## bare amorphous Al2O3, surface Al atom (bonded to 4 O, and to Cl of the adsorbate; 1.0 Å below the adsorbate-free surface's top heavy atom) beside reacted ZrCl4 (split into Cl3Zr (on Al and O) and Cl (on Al)), coverage 0.90 per nm²
HSE06 ΔSCF on r²SCAN+rVV10 geometries results
remark: its lab check passed, but had no case like this; one small patch, and a learned potential made the glass; its calibration, in a metal, may not carry over; other products may be lower
Al 2p3/2 binding energy (referenced to the vacuum level of the adsorbate-free surface, calibrated to one measured line): 80.31 eV